First-principles data

formula	symmetry	system	theory	result
Mn3CoAl4	P4/mmm	Ge substituting for Al (12-fold site), 1 in 16	DFT (r2SCAN)	DOS within ~0.4 eV of EF 0.463 states/eV per atom; degree of spin polarisation around EF -27.93 %; cell spin magnetic moment 31.58 μ_B; largest local magnetic moment (spin contribution) 2.886 μ_B
Zr₅Ge₃N	P6₃/mcm	C(N), 1 in every 4 substituted	SG4	DOS within ~0.4 eV of EF 0.482 states/eV per atom
Al₂WTi₄C₃	R3m	neutral W(Al) (next to 6 Al and 6 Ti), supercell of 40 atoms	hybrid DFT (HSE06)	DOS within ~0.4 eV of EF 0.296 states/eV per atom
rock-salt ScS	Fm3̄m	B(S), 12.5% B substitution	DFT (LDA)	DOS within ~0.4 eV of EF 0.358 states/eV per atom